Calculated properties

1. Al(acac)Cl adsorbed on Al-terminated θ-CuAl2(001), acac: acetylacetonate: rev-vdW-DF2 (remark: the surface itself rearranges) minimum Al-Al bond length between adsorbate and surface 2.57 Å, minimum adsorbate–surface O–Al distance 1.85 Å, minimum adsorbate–surface C–Al distance 2.10 Å, d_max(C-C) within the adsorbate 1.52 Å, d_max(Al-O) within the adsorbate 1.88 Å, d_max(C-O) within the adsorbate 1.52 Å